DFT results

When the aqueous cleavage of the Zn-O bond of Zn(OH)(H2O)2-OZn(OH)(H2O)2 (a cluster model of an oxide of In, Ga, Zn or Sn, such as IGZO or ITO) by HCl (3 further explicit waters, etchant at 1 mol/L, its parts already together, an alternative to the lowest path found, a path on which the metal first binds the new group) is calculated with r2SCAN-D4/SMD//B3LYP-D4 (remark: this method missed its lab check; rough, as a constrained structure stands in for a saddle; the metal has fewer neighbors than in many solids, so may react far more easily than its film; the metal may hold too few waters; ωB97M-V's barriers on metals are below measured ones; forms with a further bridge, which can be much lower, were left out), the free energy of activation ΔG_act (25 °C, max. rise from reactants or any prior minimum) is 54.9 kJ/mol.
When anatase TiO2 co-doped with 1 Y and 1 V on Ti sites per 8 formula units (lowest arrangement found, stress-free, space group Cmm2, the ideal anatase cell's axes a ≤ b) is calculated with DFT-LDA (remark: not checked against measurements; functionals give different space groups; the cell is polar, so this may be a frozen ferroelectric's response; includes local shifts around the defects), the P_ionic from formal oxidation states is 8.4 μC/cm2.
We ran HSE06 hybrid DFT on an O vacancy with added H near the interface of amorphous HfO2 on amorphous InGaZnO4 (5.7 Å into the amorphous HfO2 from interface 1) (remark: one site in one model; the passivant doesn't stay bonded at the defect) and found that its net spin magnetic moment in charge state +3 is 0.00 μB, its d_min of the H atom (bond to O, q = +3) is 0.973 Å and its IAO charge of the H atom, charge state +3 is 0.38 e.
We ran r2SCAN+rVV10 on SiMe2(NMe2)2 adsorbed on fluorinated α-Al2O3(0001), with 15.3 bridging F per nm² (molecular adsorption, coverage 0.73 nm⁻²) and found that its nearest nonbonded approach of adsorbate H to surface F is 2.47 Å, its maximum change in Si–N bond length upon adsorption is 0.025 Å and its maximum change in C–N bond length upon adsorption is 0.010 Å.
We ran r2SCAN meta-GGA on an O atom (bonded to 3 In and 1 Zn; 2.59 Å from the defect) at an O vacancy holding two H (charge +2; as one H on metal and a hydroxyl; the missing O was bonded to 4 In; nearest metals In at 2.3 Å, In at 2.3 Å, In at 2.3 Å, In at 2.6 Å and Ga at 3.6 Å) in amorphous InGaZnO4 of low density (5.53 g/cm³) (remark: not checked against measurements; a learned potential made the glass; without the cell's charged background, about 0.2 eV higher per unit of positive charge; with the core hole its sign may differ) and found that its O 1s XPS binding energy shift (initial-state approximation) referenced to the mean of all O sites in the defect-free film is 0.50 eV and its initial-state O 1s core-level binding energy shift relative to the same atom in the defect-free structure is 0.41 eV.
We ran HSE06 hybrid DFT on the complex formed by a chlorine dopant on a carbon site and a carbon monovacancy in 4H-SiC (4H polytype, charge +2, spin 1/2, on the quasi-cubic site of C and the quasi-cubic site of C, about C1 symmetry, nucleus: C with 4 Si at 1.87 to 2.04 Å, 3.41 Å from the atom with the most spin) and found that its ¹³C hyperfine A-tensor eigenvalue closest to zero is 35.9 MHz, its ¹³C hyperfine principal value A_2 (intermediate in magnitude) is 36.1 MHz, its principal ¹³C hyperfine coupling constant of largest magnitude is 48.8 MHz and its core contribution to A_iso(¹³C) is -4.02 MHz.
When S_Se in free-standing monolayer 1T-PtSe2 is calculated with r2SCAN+rVV10 (remark: not checked against measurements), the formation energy when neutral (from α-S and solid Se) is 0.00 eV.
We ran ωB97X-D3(BJ) on gaseous Hf(NCO)3⁺ (singlet, cation of: tris(isocyanato)hafnium) and found that its Hf(center)–N(ligand) distance is 1.960 Å and its N–Hf–N interatomic angle is 112 deg.